Calculated properties

Within PBE0-D3(BJ)//ωB97X-D3(BJ), the gas-phase dissociative ionization e⁻ + SiMe(NMe2)2 → SiMe(NMe2) + NMe2⁺ (rearranged) + 2 e⁻ (remark: not checked against measurements) is found to have a thermochemical threshold energy at 0 K of 8.16 eV.
Within BEEF-vdW on rev-vdW-DF2 geometries, an ordered monolayer of the phosphonic acid C7H9O3P (R-PO(OH)2 → RPO3H* + H*, R = benzyl, H* on a surface anion) on WO3(001) (monoclinic, clean surface) (1-molecule cell, 1.84 molecules/nm²) (remark: not checked against measurements; protons moved, so the layer isn't quite the equation's product) is found to have a reaction energy per molecule (from the uncoated surface and the gas, negative if favourable) of -1.67 eV.
Y on C's site in 3C-SiC [F-43m] (charge +3, Y relaxed off the site) was studied in r2SCAN + T-matrix (remark: not checked against measurements; the defect's scattering is probably a little low; a charged defect's resonance can depend on the cell's size), where its lowest resonant phonon-scattering frequency (sharp or broad, from the scattering phase shifts) equals 2.8 THz.
Within HISS, Si dangling bond back-bonded to two Si and one O near the HfSiO4/Si(001) interface (0.7 Å into the Si from interface 1, the upper (001) face of Si against HfSiO4, total charge +1, reaction: Si-H + H on an anion → bare Si + H2) (remark: one path at one site in one model; the reactants have a lower arrangement; the same calculation in HSE06 missed its lab check) is found to have an energy of the initial state relative to the neutral dangling bond alone, H2 in the gas and a hole at the valence edge of Si of -1.06 eV.
The etch step (*O)SiF(CH3)2 + HF(g) + H2O(g) → *OH + H2O(g) + SiF2(CH3)2(g) (HF breaking the last Si-O back bond, with H2O as the proton's relay) on (101) surface of α-cristobalite SiO2 with a single-silanol density of 4.9 nm⁻² (1.63 nm² slab model) was studied in HSE06-D3(BJ)//r2SCAN+rVV10 with a ωB97M-V cluster correction (remark: r2SCAN+rVV10 missed its lab check on barriers), where its activation barrier (from the adsorbed state) equals 0.89 eV, its transition-state energy (relative to the separated reactants) equals -0.36 eV, its reverse barrier (from the adsorbed products) equals 0.84 eV and its overall barrier (largest rise from any state to a later one, desorption included) equals 1.30 eV.
A scandium substitutional on zirconium neighboring a vacant oxygen site in monoclinic zirconium oxide [#14] (charge +2, spin 1/2, on the O site with 3 Zr at a mean 2.09 Å, about C1 symmetry, nucleus: Zr with 6 O at 2.03 to 2.26 Å, 3.61 Å from the atom with the most spin) was studied in PBEsol on HSE06 geometries, where its net spin on the atom (in its Voronoi cell) equals -0.001 electrons.
Within DFT-HSE06, C on N's site next to a vacancy of N in beta-Si3N4 [P63/m] (on the N site with 3 Si neighbours at a mean 1.73 Å and the N site with 3 Si neighbours at a mean 1.74 Å, net spin 1 μB at charge +1 and 0 μB at charge 0, in a metastable form at charge +1) (remark: one charge is never the lowest (negative U); one vibration describes it poorly; such barriers missed their lab check, and real ones can be far lower) is found to have a Marcus capture barrier (hole capture at charge 0) of 0.00 eV.
Si2Cl6 adsorbed on Si-terminated C54-TiSi2(111) precovered with 3.3 (Cp) per nm² (lateral cell area: 1.82 nm²) was studied in RPBE//rev-vdW-DF2 (remark: the same calculation in rev-vdW-DF2 missed its lab check on clean surfaces), where its adsorption energy (negative if bound) equals 0.43 eV.
the second transition state in the aqueous cleavage of the Si-O bond of Si(OH)2-O in the ring Si(OH)2O(SiH2O) (a cluster model of strained SiO2) by H3PO4 with H3O⁺ (3 further explicit waters, etchant at 1 mol/L, its parts already together, associative path; at this point: Si-O breaks and H transfer) was studied in B3LYP-D4/C-PCM, where its Si-O distance (bond to the leaving group) equals 1.924 Å and its magnitude of the imaginary frequency equals 433 cm-1.
An O atom (bonded to 1 In and 2 Ga; 3.43 Å from the defect) at an O vacancy (charge +2; the missing O was bonded to 1 In, 2 Ga and 1 Zn; nearest metals Ga at 1.9 Å, Zn at 2.2 Å, In at 2.3 Å, Ga at 2.4 Å and Ga at 3.5 Å) in amorphous 1:4:1 indium-gallium-zinc oxide was studied in DFT-r2SCAN (remark: not checked against measurements; a learned potential made the glass; includes a lasting rearrangement of the glass; without the cell's charged background, about 0.2 eV higher per unit of positive charge; with the core hole its sign may differ), where its initial-state O 1s binding-energy shift (relative to its element's mean in the defect-free film) equals 0.19 eV and its initial-state O 1s binding-energy shift (relative to the same atom without the defect) equals 0.16 eV.
The silicon interstitial in cubic boron arsenide (in the energetically most favorable arrangement on its migration route) was studied in DFT-HSE06 (remark: a rival form or path lies close; not checked against measurements), where its relaxation volume (charge 0) equals 27.4 Å³.
In on Ga's site next to a vacancy of N in wurtzite GaN [P63mc] (in its lowest form at each charge) was studied in DFT-r2SCAN (remark: not checked against measurements), where its lowest principal value of the elastic dipole (positive if it expands the crystal) (charge 0) equals 1.3 eV, its middle principal value of the elastic dipole (positive if it expands the crystal) (charge 0) equals 1.8 eV and its highest principal value of the elastic dipole (positive if it expands the crystal) (charge 0) equals 13.0 eV.
A surface O atom (bonded to 3 Al, and to Hf of the adsorbate; 1.8 Å below the adsorbate-free surface's top heavy atom) beside intact adsorbed Hf(OEt)4 on amorphous Al2O3 with 7.2 OH groups/nm² (surface coverage 0.45 nm⁻²) was studied in r2SCAN ΔSCF on r2SCAN+rVV10 geometries (remark: its lab check passed, but had no case like this; one small patch, and a learned potential made the glass; the surface is metastable, as it has a lower form; a bond of the surface opens), where its core-level O 1s binding energy (from the vacuum level of the adsorbate-free surface, calibrated to one measured line) equals 535.65 eV, its core-level O 1s binding-energy shift (relative to the substrate's own line) equals -0.38 eV, its initial-state part of the O 1s shift (relative to the substrate's own line) equals -0.34 eV and its final-state (screening) part of the O 1s shift (relative to the substrate's own line) equals -0.04 eV.
Within rev-vdW-DF2//r2SCAN+rVV10, the reaction Sc(C2H5)2* + F* + Zn(C2H5)2(g) → Sc(C2H5)3* + ZnF(C2H5)(g) at a top Sc atom (originally bonded to 5 F) on ScF3(100) at its fivefold site (1.62 nm² cell) (remark: not checked against measurements; includes a rearrangement of the surface) is found to have a reaction energy of the ligand's uptake of 1.91 eV.
Within HSE06 on r2SCAN geometries, Zn2SnO4 (P4122) with 12.5% of the Zn sites occupied by Ge (3.1×10²¹ cm⁻³) (periodically repeated neutral dopants, site with 4 O neighbors and point symmetry 2, r2SCAN lattice constants of the pristine host, no SOC) (remark: not checked against measurements) is found to have a calculated band gap of the undoped host of 3.228 eV.
N interstitial diffusion within the plane of the Σ3 (111)[1-10] symmetric tilt GB in CsCl-type IrAl was studied in DFT-PBEsol (remark: not checked against measurements), where its migration barrier in the easiest direction minus the bulk's, plus the segregation energy equals -1.89 eV.
Within harmonic transition-state theory on r2SCAN+rVV10//rev-vdW-DF2, Al(C2H5)3I(ads) → Al(C2H5)3(ads) + I(ads) on Al/Cu-terminated η2-CuAl(001) in the b < c < a axis setting (remark: the same calculation in rev-vdW-DF2 missed its lab check on barriers; only an estimate, as no saddle converged) is found to have a log10 of the forward rate constant in s⁻¹ (200 °C) of 6.2, a log10 of the forward rate constant in s⁻¹ (300 °C) of 7.4, a log10 of the forward rate constant in s⁻¹ (400 °C) of 8.3 and a log10 of the backward rate constant in s⁻¹ (300 °C, per site at unit coverages) of 4.0.
The reaction Si-F + H2S → Si-SH + HF of one molecule with one Si-F bond in Si36F8O68 model of FSG (SiOF) containing 7 atom % F (attack at a single representative 1.58 Å bond, on a four-coordinate Si with F at 1.58 Å and O at 1.60, 1.62 and 1.62 Å, departing F bound to 1 Si) was studied in transition-state theory on r2SCAN+rVV10 (remark: not checked against measurements; the glass is a bond-switching model; may be several orders of magnitude too high; no tunnelling or back reaction), where its log10 of the rate constant in s⁻¹ (once the molecule is beside the bond, 25 °C) equals -25.2 and its log10 of the rate per bond in s⁻¹ (in equilibrium with the gas at 1 bar, 25 °C) equals -25.4.
AlN (P63mc) with C on 2.78% of the Al sites (1.3×10²¹ cm⁻³) (periodic array of neutral dopants, at the undoped r2SCAN lattice, site symmetry m, no spin-orbit coupling) was studied in TASK on r2SCAN geometries (remark: not checked against measurements), where its calculated mean energy of the second-lowest minority-spin impurity band in the gap (above the valence band edge) equals 5.44 eV, its calculated bottom of the second-lowest minority-spin impurity band in the gap (above the valence band edge) equals 5.33 eV, its calculated top of the second-lowest minority-spin impurity band in the gap (above the valence band edge) equals 5.50 eV, its filling of the second-lowest minority-spin impurity band in the gap equals 0.0 %, its share on C of the second-lowest minority-spin impurity band in the gap equals 49 % and its share on C's neighbors of the second-lowest minority-spin impurity band in the gap equals 13 %.
The O atom (of those within 4 Å) whose 1s level changes most at an O vacancy holding one H (charge -1; with two electrons trapped on metals) in amorphous In-Ga-O with In:Ga = 3:1 was studied in LAK ΔSCF on r2SCAN geometries (remark: not checked against measurements; a learned potential made the glass; most sites may ionize in a larger cell; some sites aren't minima in HSE06; some sites include a lasting rearrangement of the glass; most sites are probably less stable than at charge +1), where its scatter (1σ) of the core-level O 1s binding-energy shift (over 18 sites) equals 0.44 eV.
Within LAK on r2SCAN geometries, an O atom (bonded to 1 In and 2 Ga; 2.90 Å from the defect) at an O vacancy with one H 3.4 Å away (charge -1; as H on metal; the missing O was bonded to 3 In and 1 Ga; the metals nearest to the vacant site are In at 1.5 Å, In at 2.0 Å, Ga at 2.2 Å, In at 3.3 Å and Ga at 3.6 Å) in amorphous In-Ga-O with In:Ga = 1:1 (remark: such values missed their lab check; a learned potential made the glass; metals trap two of the electrons, and in HSE06 such forms are almost never as stable as charge +1) is found to have a quadrupole coupling C_Q of ¹⁷O of 4.53 MHz.
Within PBEsol on HSE06 geometries, interstitial Co in diamond-cubic Ge [Fd-3m] (at the measured lattice, charge +1, spin 1, about Td symmetry, nucleus: Ge with 4 Ge at 2.45 to 2.49 Å and 1 Co at 2.53 Å, 2.53 Å from the atom with the most spin, mean of 4 alike) is found to have a net spin on the atom (in its Voronoi cell) of 0.028 electrons.
A calcium substitutional on indium in InAlP2 [#115] was studied in r2SCAN with HSE06 band edges (remark: a further charge may be stable; this method missed its lab check), where its highest stable charge equals 0.00 e and its lowest stable charge equals -1 e.
C on O's site in wurtzite ZnO [P63mc] (net spin 2 μB at charge 0 and 1 μB at charge -1) was studied in DD-r2SCAN (remark: such values missed their lab check), where its relaxation energy (charge 0, from the geometry of charge -1) equals 0.78 eV, its Huang Rhys factor (charge 0, from the geometry of charge -1) equals 26, its effective phonon energy (charge 0, along the 0/-1 configuration coordinate) equals 24 meV, its relaxation energy (charge -1, from the geometry of charge 0) equals 0.77 eV, its Huang Rhys factor (charge -1, from the geometry of charge 0) equals 26 and its effective phonon energy (charge -1, along the 0/-1 configuration coordinate) equals 25 meV.
Within binary-encounter-Bethe (BEB) theory on G0W0 levels//ωB97X-D3(BJ), gaseous IrOI2 (name: diiodooxoiridium) (remark: not checked against measurements) is found to have a total electron-impact ionization cross section at 10 eV of 0.239 Å², a total electron-impact ionization cross section at 12 eV of 1.62 Å², a total electron-impact ionization cross section at 15 eV of 4.54 Å², a total electron-impact ionization cross section at 20 eV of 8.82 Å², a total electron-impact ionization cross section at 30 eV of 14.0 Å² and a total electron-impact ionization cross section at 50 eV of 17.5 Å².
An O atom (bonded to 1 Ga and 3 Zn; 3.37 Å from the defect) at interstitial H (charge +1; as a hydroxyl; nearest metals Zn at 2.4 Å, Zn at 2.5 Å, Zn at 2.6 Å, Zn at 2.8 Å and Zn at 2.8 Å) in amorphous Ga-Zn-O with Ga:Zn = 1:5 was studied in DFT-r2SCAN (remark: such values missed their lab check; a learned potential made the glass), where its quadrupole coupling C_Q of ¹⁷O equals -2.51 MHz and its field-gradient asymmetry η equals 0.34.
The reaction O-H* + O-Zr(NMe2)3* → (O)2Zr(NMe2)2* + HNMe2 (later ligand exchange; following O-H* + Zr(NMe2)4 → O-Zr(NMe2)3* + HNMe2; the grafted Zr is bonded to two O and one OH of the surface) on hydroxylated monoclinic HfO2(001), with 7.6 bridging OH per nm² (1.06 nm² cell) was studied in rev-vdW-DF2//r2SCAN+rVV10 (remark: r2SCAN+rVV10 missed its lab check on barriers), where its activation barrier equals 0.43 eV, its reverse barrier (from the adsorbed products) equals 1.16 eV and its overall barrier (largest rise from any state to a later one, desorption included) equals 1.13 eV.
An O atom (bonded to 2 In and 1 Zn; 2.82 Å from the defect) at an O vacancy with one H 3.7 Å away (charge -1; as H on metal; the missing O was bonded to 1 In and 2 Zn; the metals nearest to the vacant site are Zn at 1.7 Å, In at 1.8 Å, Zn at 1.8 Å, Zn at 3.0 Å and In at 3.4 Å) in amorphous In-Zn-O with In:Zn = 2:1 was studied in DFT-r2SCAN (remark: such values missed their lab check; a learned potential made the glass; it may ionize in a larger cell; metals trap two of the electrons, and in HSE06 such forms are almost never as stable as charge +1), where its quadrupole coupling C_Q of ¹⁷O equals 5.27 MHz and its field-gradient asymmetry η equals 0.36.
Within DFT-r2SCAN, Pca2₁ ZrO2 with Ca on 6.25% and W on 6.25% of the cation sites (stress-free, single Zr28Ca2W2O64 special quasirandom structure, collective polarization reversal through the nonpolar tetragonal intermediate) (remark: the same calculation in r2SCAN+rVV10 missed its lab check; real films switch at far lower fields) is found to have an intrinsic coercive field from the path's steepest slope (forward) of 4.8 MV/cm and an intrinsic coercive field from the path's steepest slope (backward) of 4.7 MV/cm.
Within DFT-r2SCAN, Br migration by the interstitial mechanism in WC [P-6m2] (at rest Br takes a site of C and pushes that atom out, at the highest saddle for diffusion in three dimensions, Br next to 3 C and 4 W) is found to have a shortest Br-C distance of 2.09 Å, a shortest Br-W distance of 2.17 Å and a distance of Br from the nearest ideal W site of 1.69 Å.
Within harmonic transition-state theory on r2SCAN+rVV10//rev-vdW-DF2, CH3CH* → CH3* + CH* on Al/Ru-terminated RuAl(110) (remark: the same calculation in rev-vdW-DF2 missed its lab check on barriers; the slab's lower magnetic state isn't used) is found to have a log10 of the forward rate constant in s⁻¹ (200 °C) of 2.5, a log10 of the forward rate constant in s⁻¹ (300 °C) of 4.5, a log10 of the forward rate constant in s⁻¹ (400 °C) of 5.9 and a log10 of the backward rate constant in s⁻¹ (300 °C, per site at unit coverages) of -0.1.
Within HSE06 + one-dimensional multiphonon theory, Be on Al's site next to a vacancy of N in wurtzite AlN [P63mc] (net spin 1 μB at charge +1 and 0 μB at charge 0) (remark: such values missed their lab check badly, and real capture can be far faster) is found to have a direct multiphonon capture cross-section at 300 K (hole capture at charge 0) of 3.3e-17 cm², a direct multiphonon capture cross-section at 150 K (hole capture at charge 0) of 3.1e-17 cm², a direct multiphonon capture cross-section at 450 K (hole capture at charge 0) of 4e-17 cm², a direct multiphonon capture coefficient at 300 K (hole capture at charge 0) of 3.1e-10 cm³/s and an activation energy of the capture cross-section near 300 K (hole capture at charge 0) of 0.01 eV.